Simulation summary

Q: What does RPBE//r2SCAN+rVV10 give for the etch reaction Mo(s) + 3 HCOOH(g) → Mo(HCOO)3(g) + 1.5 H2(g) of bulk-phase Mo (Im-3m) (remark: only r2SCAN+rVV10 has a lab check's verdict)?
A: The overall reaction energy, normalised to the number of atoms removed is 1.00 eV.

Task: estimate the r2SCAN meta-GGA result for an O atom (bonded to 4 Zn; 3.66 Å from the defect) at an O vacancy (charge 0; the missing O was bonded to 1 In, 1 Ga and 1 Zn; nearest metals In at 1.9 Å, Zn at 2.0 Å, Ga at 2.0 Å, Zn at 3.2 Å and Zn at 3.3 Å) in amorphous In-Ga-Zn oxide (In:Ga:Zn = 1:1:4) (remark: not checked against measurements; a learned potential made the glass; it may ionize in a larger cell; with the core hole its sign may differ).
Answer: initial-state O 1s core-level binding energy shift relative to the O average in the defect-free film -0.02 eV and initial-state oxygen 1s core-electron binding energy minus that of the same atom without the defect -0.09 eV

Q: What does ωB97M-V//ωB97X-D3(BJ) give for gaseous HfCl(NH2) (name: amidochlorohafnium) (remark: the spin-orbit correction may lower a closed shell slightly too much)?
A: The singlet-to-triplet electronic energy change is 0.68 eV.

Q: What does PBEsol ΔSCF on r2SCAN+rVV10 geometries give for an N atom (in a molecule with no bond to the surface; bonded to 2 C and Si; accepting an H bond from O) of intact adsorbed SiMe3(NMe2) on α-cristobalite SiO2(101) with 4.9 Q³ silanols/nm² (surface concentration Γ = 0.61 nm⁻²) (remark: its lab check passed, but had no case like this)?
A: The BE(N 1s) relative to E_vac of the surface prior to adsorption (single-line experimental calibration) is 404.49 eV.

Q: What does RPBE//r2SCAN+rVV10 give for the reaction ZrCl* + F* + SiCl4(g) → ZrCl2* + SiFCl3(g) at the added Zr atom (originally bonded to 6 F) on β-ZrF4(100) with one added ZrF4 unit (in-plane supercell area: 1.54 nm2) (remark: not checked against measurements)?
A: The ΔE_uptake of the ligand is -0.07 eV.

Q: What does r2SCAN+SOC give for intermetallic Pd5Bi2 (C2/m) (r2SCAN-relaxed structure, b < c < a)?
A: The vF (Fermi-surface average) is 4.86 ×10⁵ m/s.

Task: estimate the LAK on r2SCAN geometries result for an O atom (bonded to 1 In, 1 Ga and 1 Zn; 3.92 Å from the defect) at an O vacancy (charge 0; the missing O was bonded to 2 In, 1 Ga and 1 Zn; nearest metals In at 1.7 Å, Zn at 1.9 Å, In at 2.5 Å, Ga at 2.6 Å and Zn at 3.5 Å) in amorphous indium gallium zinc oxide with an atomic ratio of In:Ga:Zn = 4:2:3 (remark: such values missed their lab check; a learned potential made the glass; it may ionize in a larger cell).
Answer: C_Q(¹⁷O) 4.22 MHz

Task: estimate the RPBE + Boltzmann transport with electron-phonon scattering result for titanium monosulfide (P-6m2) (remark: the same calculation in r2SCAN missed its lab check on Hall coefficients for a constant mean free path).
Answer: initial slope dρ_H/dB of the ordinary Hall resistivity for B ∥ a at 295 K (negative if electron-like) 84.2 ×10⁻¹⁰ m³/C, low-field ordinary Hall coefficient RH at 295 K for B ∥ c 51.9 ×10⁻¹⁰ m³/C, orientationally averaged weak-field ordinary Hall coefficient at 295 K 73.4 ×10⁻¹⁰ m³/C and phonon-limited Hall mobility at 295 K from direction-averaged transport coefficients 230 cm²/(V s)

Task: estimate the RPBE at r2SCAN's lattice result for the C self-interstitial in 4H-silicon carbide (4H polytype, charge +2, Cs symmetry, local vibrational mode: the 2nd highest of 2, an asymmetric Si-C-Si stretch, in a phonon gap) (remark: its lab check passed, but had no case like this).
Answer: harmonic vibrational wavenumber 701 cm⁻¹

Q: What does RPBE ΔSCF on r2SCAN+rVV10 geometries give for an O atom (bonded to C, and to 2 Ru of the surface) of intact adsorbed butanal on bare Ru(0001) slab (surface concentration Γ = 0.99 nm⁻²) (remark: its lab check passed, but had no case like this)?
A: The O 1s core-electron binding energy (CEBE) from EF on a scale anchored to one measured line is 530.91 eV.

Task: estimate the DFT (PBEsol) result for HfO2 + 3.12 at.% Ba (cation basis), orthorhombic Pbca, antipolar, with 1.56% of O sites empty to balance the dopant charge (on a (001) polar-phase template at 0% epitaxial strain, in its own energetically favored orientation, one Hf31BaO63 quasirandom configuration) (remark: not checked against measurements).
Answer: calculated band gap Eg (counting any defect levels) 4.1 eV

Q: What does B2GP-PLYP-D3(BJ)//ωB97X-D3(BJ) give for gaseous GaCl2(NHtBu) (name: (tert-butylamido)dichlorogallium)?
A: The first vertical ionization energy is 9.16 eV.

Q: What does B2GP-PLYP-D3(BJ)//ωB97X-D3(BJ) give for the gas-phase dissociative ionization e⁻ + MoO2(Me-amd) → MoO(Me-amd) + O⁺ + 2 e⁻ (Me-amd: N,N'-dimethylacetamidinato) (remark: not checked against measurements)?
A: The thermodynamic threshold (T = 0 K) is 20.75 eV.

Q: What does r2SCAN+rVV10 give for the reaction Hf-N + NH3 → Hf-NH2 + H-N of one molecule with one Hf-N bond in a-Hf2Si2O5N2 (one bond chosen as representative, 2.33 Å long, coordination 6 O + 1 N at the attacked Hf and 1 Si + 3 Hf at the leaving N, angles to the bond at that N 90°, 101°, 114°) (remark: this method missed its lab check on reaction energies; a learned potential made the glass; other bonds change too; the search is unsure in glasses with a metal; includes a lasting rearrangement of the glass)?
A: The Gibbs energy of reaction ΔrG (25 °C, all partial pressures 1 bar) is 0.80 eV, the Gibbs energy of reaction ΔrG (400 °C, all partial pressures 1 bar) is 1.47 eV and the Gibbs energy of reaction ΔrG (900 °C, all partial pressures 1 bar) is 2.33 eV.

Q: What does HSE06 ΔSCF on r2SCAN geometries give for an In atom (with a share of the trapped electrons; neighbours O at 2.11, 2.15 and 2.17 Å; nearest metal In at 2.71 Å; 2.01 Å from the defect) at an O vacancy holding one H (charge -1; as H on metal; the missing O was bonded to 2 In and 1 Ga; nearest metals In at 2.0 Å, In at 2.0 Å, In at 3.4 Å, In at 3.4 Å and In at 3.5 Å) in amorphous In-Ga oxide (In:Ga = 3:1) (remark: not checked against measurements; a learned potential made the glass; metals trap two of the electrons, and in HSE06 such forms are almost never as stable as charge +1; without the cell's charged background, about 0.2 eV higher per unit of positive charge)?
A: The XPS chemical shift ΔEb of the In 3d level relative to its mean in the defect-free film is -0.13 eV.

Task: estimate the r2SCAN+rVV10 result for a shorted capacitor of monoclinic (P21/c) Hf0.5Zr0.5O2 (001) between Ru(0001) electrodes (8 cation planes thick, ordered alloy, clamped to the polar phase's lattice, twofold axis a along the polar phase's long axis, hcp Ru strained to fit the film, abrupt single-domain model, planes counted from an interface, mean of both sides) (remark: not checked against measurements; the electrode is strained by up to 5.9%).
Answer: mean cation Bader charge q_Bader in cation plane 1 2.49 e, mean cation Bader charge q_Bader in cation plane 2 2.66 e, mean cation Bader charge q_Bader in cation plane 3 2.66 e and mean cation Bader charge q_Bader in cation plane 4 2.66 e